ordered Ga1.5Al1.5N2P (space group P3m1) by HSE06 → N(E) within ~0.4 eV of EF 0.026 states/eV per atom
rhodium palladium nickel germanide RhPdNi2Ge2 (space group P4mm) by r2SCAN+rVV10 → N(E) within ~0.4 eV of EF 0.417 states/eV per atom
L12 Pt3In, Ge on the In site, site fraction 1/8 by HSE06 → N(E) within ~0.4 eV of EF 0.539 states/eV per atom
ordered Al0.25In0.75P (space group Cmce) by HSE06 → N(E) within ~0.4 eV of EF 0.185 states/eV per atom
intermetallic TaCo2In (space group Fm-3m) by LAK → N(E) within ~0.4 eV of EF 0.350 states/eV per atom, spin polarisation near the Fermi level 10.13 %, maximum local spin moment 1.327 Bohr magnetons
titanium cobalt germanide Ti4CoGe3 (space group I4/mcm) by r2SCAN+rVV10 → N(E) within ~0.4 eV of EF 0.903 states/eV per atom
NbMoS2Se2 (space group P3m1), I on the Se site (next to 3 Nb), site fraction 1/8 by optB88-vdW → N(E) within ~0.4 eV of EF 0.306 states/eV per atom
hafnium titanium vanadium telluride Hf2TiVTe8 (space group C2/m) by rev-vdW-DF2 → N(E) within ~0.4 eV of EF 0.493 states/eV per atom, spin polarisation near the Fermi level 33.38 %, maximum local spin moment 1.416 Bohr magnetons
intermetallic RhCoZnAl (space group F-43m), neutral Al-site vacancy, 32-atom supercell by r2SCAN → N(E) within ~0.4 eV of EF 0.444 states/eV per atom, spin polarisation near the Fermi level -40.81 %, cell spin magnetic moment 7.265 Bohr magnetons, maximum local spin moment 1.364 Bohr magnetons
L11 AuCu by r2SCAN → N(E) within ~0.4 eV of EF 0.297 states/eV per atom
ZrTiSe4 (space group P2/m) by M06-SX → N(E) within ~0.4 eV of EF 0.021 states/eV per atom
WTiMo2S8 (space group Imm2), neutral Ti-on-Mo antisite, 24-atom cell by HSEsol → N(E) within ~0.4 eV of EF 0.347 states/eV per atom
intermetallic Ag3Cu2 (space group R-3m), Pb on the Ag site (next to 12 Ag), site fraction 1/21 by SG4 → N(E) within ~0.4 eV of EF 0.294 states/eV per atom
YSc2Zn (space group P4mm), neutral Zn-on-Sc antisite (13-fold site), 32-atom cell by HSEsol → N(E) within ~0.4 eV of EF 0.947 states/eV per atom
AgSn4 (space group C2/m), neutral Sn vacancy, 30-atom cell by HSE06 → N(E) within ~0.4 eV of EF 0.382 states/eV per atom
intermetallic Ag12CuIn3 (space group P4/mmm), neutral Ag-site vacancy (site 4 of 5), 32-atom supercell by HISS → N(E) within ~0.4 eV of EF 0.261 states/eV per atom
intermetallic Nb3Cu (space group Pm-3n) by optPBE-vdW → N(E) within ~0.4 eV of EF 1.157 states/eV per atom
Hf3Ta2NbC6 (space group P-1), neutral C vacancy (next to 3 Hf, 2 Nb and 1 Ta), 24-atom cell by HSE06 → N(E) within ~0.4 eV of EF 0.246 states/eV per atom
intermetallic Ir7Al (space group Fm-3m) by r2SCAN → N(E) within ~0.4 eV of EF 0.747 states/eV per atom
W3Mo3Al2 (space group Pmm2) by r2SCAN → N(E) within ~0.4 eV of EF 0.399 states/eV per atom, G_Hill 141.8 GPa, Hill Young's modulus EH 358.3 GPa, Hill-averaged Poisson ratio 0.264, isotropic aggregate VP 6.024 km/s, polycrystalline transverse sound velocity 3.414 km/s
platinum telluride PtTe2 (space group C2/m), Nb on the Pt site, site fraction 1/12 by optB88-vdW → N(E) within ~0.4 eV of EF 0.356 states/eV per atom
intermetallic Nb8V (space group I4/mmm), W on the Nb site (14-fold site), W doping level: 6.25% by HSE06 → N(E) within ~0.4 eV of EF 1.109 states/eV per atom
Mg3Au2Zn (space group P4/mmm) by HSE06 (remark: doubtful) → N(E) within ~0.4 eV of EF 0.231 states/eV per atom
V6RhPt (space group Pm-3), Ir substituting for Rh, 1 in 4 by HSE06 → N(E) within ~0.4 eV of EF 0.713 states/eV per atom
titanium gallium nitride Ti2GaN (space group P63/mmc), vanadium on the Ga site, site fraction 1/8 by r2SCAN+rVV10 → N(E) within ~0.4 eV of EF 0.438 states/eV per atom, spin polarisation near the Fermi level -2.19 %, cell spin magnetic moment 2.422 Bohr magnetons, maximum local spin moment 2.157 Bohr magnetons
palladium selenide Pd3Se4 (space group P-1), I on the Se site (5-fold site), site fraction 1/20 by r2SCAN → N(E) within ~0.4 eV of EF 0.477 states/eV per atom
chromium germanide Cr3Ge (space group Pm-3n), Pt on the Ge site, site fraction 1/8 by HSE06 → N(E) within ~0.4 eV of EF 0.510 states/eV per atom
Ni6SiSb (space group P4/mmm), Bi substituting for Si, 1 in 4 by optB86b-vdW → N(E) within ~0.4 eV of EF 0.678 states/eV per atom
intermetallic Y2RuCo (space group P4/mmm), Ni on the Co site, site fraction 1/8 by r2SCAN (remark: doubtful: the cells may be in different spin or electronic states, so their differences needn't come from the stated change) → N(E) within ~0.4 eV of EF 0.692 states/eV per atom, cell spin magnetic moment 4.375 Bohr magnetons
Ba7ZrCa4Au4 (space group Imm2), far pair by PBEsol → N(E) within ~0.4 eV of EF 1.026 states/eV per atom
intermetallic Ba3Ag2 (space group R-3), Au on the Ag site, site fraction 1/12 by HSE06 → N(E) within ~0.4 eV of EF 0.847 states/eV per atom
scandium tungsten silicide Sc6WSi7 (space group C2/c), two solute atoms far from each other by HSE06 (remark: doubtful: the average over energy may be far from the value at the Fermi level itself, and can even change the other way) → N(E) within ~0.4 eV of EF 0.375 states/eV per atom